Calculated properties

Crystal & Symmetry & Theory & Result \\
\hline
K2Nb3Se6 & Amm2 & r²SCAN+rVV10 & crystal density 5.19 g/cm³; E_hull (compound itself excluded from the hull) -2 meV per atom; cohesive energy per atom 4.70 eV per atom; density of states at the Fermi level 0.41 per eV per atom \\
Sc₄InN₃ & #194 & HSE & crystal density 4.96 g/cm³; E_hull (compound itself excluded from the hull) -4 meV per atom \\
Ru₂B & #164 & r²SCAN & crystal density 10.29 g/cm³; cohesive energy per atom 6.16 eV per atom; density of states at the Fermi level 1.122 per eV per atom \\
NaCuTe & #129 & r²SCAN+rVV10 & crystal density 5.37 g/cm³; cohesive energy per atom 3.16 eV per atom \\
MgRh₆Si₃Sb & #187 & r²SCAN & crystal density 8.58 g/cm³; E_hull (compound itself excluded from the hull) 69 meV per atom; cohesive energy per atom 5.35 eV per atom; density of states at the Fermi level 0.29 per eV per atom \\
V5Ga2C3 & R-3m & GGA-PBEsol & crystal density 6.49 g/cm³; E_hull (compound itself excluded from the hull) 0 meV per atom; density of states at the Fermi level 0.50 per eV per atom \\
AuSb & #51 & r²SCAN+rVV10 & crystal density 11.88 g/cm³; E_hull (compound itself excluded from the hull) 91 meV per atom; cohesive energy per atom 3.21 eV per atom; density of states at the Fermi level 0.47 per eV per atom \\
Hf₃ZrO & #148 & r²SCAN & crystal density 11.55 g/cm³; E_hull (compound itself excluded from the hull) 16 meV per atom; cohesive energy per atom 6.71 eV per atom; density of states at the Fermi level 0.40 per eV per atom \\